Simulation summary

Within r2SCAN+D4, PtBi$_{6}$Te$_{2}$ (No. 164) is found to have a crystal density of 9.85 g/cm3, an energy above the convex hull of competing phases of 127 meV per atom and a density of states at the Fermi level of 0.301 per eV per atom.
Sc$_{3}$ZnAl$_{7}$Ge (No. 2) was studied in DFT-r2SCAN, where its crystal density equals 3.79 g/cm3, its energy above the convex hull of competing phases equals 27 meV per atom, its E$_{coh}$ per atom equals 4.00 eV per atom and its density of states at the Fermi level equals 0.34 per eV per atom.
Within DFT-r2SCAN, SrCdO2 (strontium cadmium oxide) (No. 62) is found to have a crystal density of 6.37 g/cm3, an energy above the convex hull of competing phases of -7 meV per atom and an E$_{coh}$ per atom of 4.26 eV per atom.
Within r2SCAN+rVV10, Ta$_{2}$FeCoSnSb (No. 160) is found to have a crystal density of 11.60 g/cm3, an energy above the convex hull of competing phases of 1 meV per atom and an E$_{coh}$ per atom of 5.71 eV per atom.
Within r2SCAN+rVV10, gamma-InSe (R3m) is found to have a crystal density of 5.47 g/cm3, an energy above the convex hull of competing phases of -42 meV per atom and an E$_{coh}$ per atom of 3.33 eV per atom. In the lab, InSe (R3m) shows a density of 5.53 g/cm³ (rhombohedral).
Sn$_{5}$Sb$_{2}$ (No. 166) was studied in rev-vdW-DF2, where its crystal density equals 6.76 g/cm3 and its density of states at the Fermi level equals 0.509 per eV per atom.
Within DFT-PBEsol, NaLi2NiBe2Ga4As4 (R-3m) is found to have a crystal density of 4.83 g/cm3, an energy above the convex hull of competing phases of 55 meV per atom and a density of states at the Fermi level of 0.06 per eV per atom.
mercury selenide (HgSe) (No. 164) was studied in rev-vdW-DF2, where its crystal density equals 7.92 g/cm3, its energy above the convex hull of competing phases equals 117 meV per atom and its density of states at the Fermi level equals 0.05 per eV per atom. Measurements on HgSe (tiemannite, F-43m) find a density of 8.266 g/cm³.